At the PBE0-D3(BJ)/SMD//B3LYP-D4 level, AcOOH-mediated oxidation of the silicon model compound SiF₃–SiH₂SiH₃ at its Si–Si bond in water (extra explicit H2O: 3, etchant: 1 mol/L, reaction type: multistep oxidation) (remark: this method missed its lab check) shows a largest free energy barrier at 25 °C measured from the reactants or any preceding minimum of 34.7 kJ/mol and a log10(k_Eyring/s⁻¹) per bond at 25 °C with 1 mol/L etchant of 6.7.
At the ωB97M-V/SMD//B3LYP-D4 level, aqueous-phase scission of the germanium–oxygen bond in Ge(OH)₃-OGe(OH)₃ (a molecular model for GeO₂) by the HF₂⁻ ion (4 added explicit waters, c(etchant) = 1 mol/L, along the associative path) (remark: this method missed its lab check) shows a largest free energy barrier at 25 °C measured from the reactants or any preceding minimum of 23.1 kJ/mol, a log10(k_Eyring/s⁻¹) per bond at 25 °C with 1 mol/L etchant of 8.7 and a log_10 of the second-order transition-state theory rate constant per bond in M⁻¹ s⁻¹ (25 °C, dilute limit) of 8.7.
At the DLPNO-CCSD(T)/CBS//B3LYP-D4 plus ωB97M-V/SMD solvation level, the aqueous cleavage of the Si-O bond of Si(OH)2-O in the ring Si(OH)2O(SiH2O) (a cluster model of strained SiO2) by HF with HCl (3 further explicit waters, etchant at 1 mol/L, its parts already together, associative path) (remark: this method missed its lab check) shows a largest free energy barrier at 25 °C measured from the reactants or any preceding minimum of 29.9 kJ/mol and a log10 of the Eyring rate constant per bond (s⁻¹) at 25 °C and 1 M preassociated etchant of 7.6.
At the ωB97M-V/SMD//B3LYP-D4 level, the aqueous oxidation of the Si-H bond of SiH-H on an edge of a ten-atom cage cut from silicon and capped with H, as on a (100) face (a cluster model of silicon) by H2O2 with F⁻ (3 further explicit waters, etchant at 1 mol/L, its parts already together, multistep oxidation) (remark: this method missed its lab check) shows a largest free energy barrier at 25 °C measured from the reactants or any preceding minimum of 126.6 kJ/mol and a log10 of the Eyring rate constant per bond (s⁻¹) at 25 °C and 1 M preassociated etchant of -9.4.
According to LC-ωPBE-D3(BJ)/SMD//B3LYP-D4, Si–O bond cleavage in SiF₃-OSiH₃ (a cluster model of SiO₂) by H₃PO₄ in aqueous solution (1 further explicit water, etchant at 1 mol/L, a second alternative to the lowest path found, associative path) (remark: this method missed its lab check) has a largest free energy barrier at 25 °C measured from the reactants or any preceding minimum of 61.6 kJ/mol.
According to ωB97M-V/C-PCM//B3LYP-D4, Zn-O bond cleavage in Zn(OH)(H₂O)₂-OGa(OH)₂(H₂O) (a cluster model for In, Ga, Zn or Sn oxides such as IGZO or ITO) by aqueous H₃PO₄ (3 additional explicit water molecules, 1 M etchant, pathway in which the metal first binds the incoming group) (remark: this method missed its lab check; the metal has fewer neighbors than in many solids, so may react far more easily than its film; the metal may hold too few waters; ωB97M-V's barriers on metals are below measured ones; forms with a further bridge, which can be much lower, were left out) has a largest free energy barrier at 25 °C measured from the reactants or any preceding minimum of 35.0 kJ/mol and a log10(k_Eyring/s⁻¹) per bond at 25 °C with 1 mol/L etchant of 6.7.
According to r2SCAN-D4/SMD//B3LYP-D4, the aqueous-phase H₂O₂/HF oxidation of the Si–Si bond in a Si(SiH₃)₃-SiH₃ cluster representing silicon (cluster + 3 explicit waters, 1 mol dm⁻³ etchant as a preassociated complex, competing non-lowest path, single-step oxidation) (remark: this method missed its lab check) has a largest free energy barrier at 25 °C measured from the reactants or any preceding minimum of 77.4 kJ/mol.
At the LC-ωPBE-D3(BJ)/SMD//B3LYP-D4 level, the aqueous cleavage of the Si-Si bond of SiF2-Si on an edge of a ten-atom cage cut from silicon and capped with H, as on a (100) face (a cluster model of silicon) by F⁻ with NH4⁺ (3 further explicit waters, etchant at 1 mol/L, its parts already together, an alternative to the lowest path found, associative path) (remark: this method missed its lab check; rough, as a constrained structure stands in for a saddle) shows a largest free energy barrier at 25 °C measured from the reactants or any preceding minimum of 71.9 kJ/mol.
At the LC-ωPBE-D3(BJ)/SMD//B3LYP-D4 level, Si–Ge bond oxidation in SiH(GeH₃)(OH)-GeH₃ (SiGe model cluster) by aqueous ClO⁻ (3 extra explicit waters, c(etchant) = 1 mol/L, oxidation in one step) (remark: this method missed its lab check; only the oxidant's O transfer was searched, and its Cl transfer may be much faster; ωB97M-V's barriers for Ge and SiGe are far above those from measured etch rates) shows a largest free energy barrier at 25 °C measured from the reactants or any preceding minimum of 47.3 kJ/mol and a log10(k_Eyring/s⁻¹) per bond at 25 °C with 1 mol/L etchant of 4.5.
According to r2SCAN-D4/SMD//B3LYP-D4, water attack on cluster-modeled SiO₂ (Si(OSiH₃)F₂-OSiH₃) with Si-O bond rupture in aqueous solution (in pure water, 4 extra waters treated explicitly, associative pathway other than the most favorable one found) (remark: this method missed its lab check) has a largest free energy barrier at 25 °C measured from the reactants or any preceding minimum of 43.0 kJ/mol.
According to ωB97M-V/SMD//B3LYP-D4, Si-Si bond oxidation in an aqueous medium with HO₂⁻ as the oxidant (silicon represented by a SiF₃-SiH₂SiH₃ cluster) (alternative path (not the lowest found) via multi-step oxidation, 3 extra explicit waters, 1 M etchant) (remark: this method missed its lab check; rough, as a constrained structure stands in for a saddle) has a largest free energy barrier at 25 °C measured from the reactants or any preceding minimum of 43.3 kJ/mol.
At the ωB97M-V/SMD//B3LYP-D4 level, HO₂⁻-induced Si–O scission in Si(OH)F₂-OSi(OH)₃ (a cluster mimicking SiO₂) in aqueous medium via a pathway that preserves the reagent's O–O bond (explicit solvation by 3 further H2O, 1 mol dm⁻³ etchant, associative mechanism as an alternative to the lowest route found) (remark: this method missed its lab check) shows a largest free energy barrier at 25 °C measured from the reactants or any preceding minimum of 87.5 kJ/mol.
At the ωB97M-V/SMD//B3LYP-D4 level, the aqueous cleavage of the Si-O bond of SiF-O at a bridgehead of the cage Si(OSiH2O)3SiH (a cluster model of SiO2) by HF with H3O⁺ (associative route in 1 M pre-associated etchant with 3 extra explicit solvent waters) (remark: this method missed its lab check) shows a largest free energy barrier at 25 °C measured from the reactants or any preceding minimum of 66.0 kJ/mol and a log10 of the Eyring rate constant per bond (s⁻¹) at 25 °C and 1 M preassociated etchant of 1.2.
At the ωB97M-V/C-PCM//B3LYP-D4 level, the aqueous oxidation of the Si-H bond of SiH(NH2)2-H (a cluster model of hydrogen-rich nitride or polysilazane) by peracetic acid (extra explicit H2O: 3, etchant: 1 mol/L, reaction type: multistep oxidation) (remark: this method missed its lab check; probably overstates the barrier, as another protonated group would leave first) shows a largest free energy barrier at 25 °C measured from the reactants or any preceding minimum of 57.4 kJ/mol and a log10(k_Eyring/s⁻¹) per bond at 25 °C with 1 mol/L etchant of 2.7.
According to ωB97M-V/C-PCM//B3LYP-D4, the reaction in which H₂O₂ in water oxidizes the indium–arsenic bond of the InAs model cluster In(OH)₂(H₂O)-AsH₂ (1 further explicit water, etchant at 1 mol/L, an alternative to the lowest path found, multistep oxidation) (remark: this method missed its lab check; probably too high, as this functional overestimates saddles with a long O-O bond; the metal has fewer neighbors than in many solids, so may react far more easily than its film; the metal may hold too few waters; ωB97M-V's barriers on metals are below measured ones) has a largest free energy barrier at 25 °C measured from the reactants or any preceding minimum of 130.8 kJ/mol.
At the ωB97M-V/C-PCM//B3LYP-D4 level, the oxidation of the Si-Si linkage in SiF₃-SiH₂OH (a molecular model of silicon) in aqueous media with H₂O₂ as the oxidant (extra explicit H2O: 3, etchant: 1 mol/L, reaction type: multistep oxidation) (remark: this method missed its lab check) shows a largest free energy barrier at 25 °C measured from the reactants or any preceding minimum of 55.3 kJ/mol and a log10(k_Eyring/s⁻¹) per bond at 25 °C with 1 mol/L etchant of 3.1.